Calculated properties

Q: What does RPBE on rescaled r²SCAN geometries give for a free-standing 0.51 nm thick (111) film of CoSi (P213) (8 atomic layers thick, inequivalent surfaces, Co termination on top, cleaved 0.71 Å above the next Si plane) (remark: this method missed its lab check on elements' work functions)?
A: The (Φ_top + Φ_bottom)/2 is 4.67 eV.

Task: estimate the rev-vdW-DF2 result for OH adlayer on the Mo(110) surface (lateral cell area: 1.12 nm²) (remark: at best metastable in rev-vdW-DF2).
Answer: Φ at 15.2 adsorbates per nm² 3.17 eV and average net Bader charge on each adsorbate at 15.2 nm^-2 -0.59 e

Q: What does rev-vdW-DF2 give for a layer of (CH3)3CN adsorbed on the silicon-terminated (10-11) face of hexagonal-phase MoSi2 (lateral cell area: 1.78 nm²)?
A: The Φ at 3.9 adsorbates per nm² is 3.38 eV and the average net Bader charge on each adsorbate at 3.9 nm^-2 is -1.45 e.

Task: estimate the RPBE on rescaled r²SCAN geometries result for a free-standing 1.21 nm thick (110) film of NiAl (Pm-3m) (6 atomic planes, ordered array of 8.6 O adatoms per nm² on the upper surface) (remark: this method missed its lab check on elements' work functions).
Answer: (Φ_top + Φ_bottom)/2 5.05 eV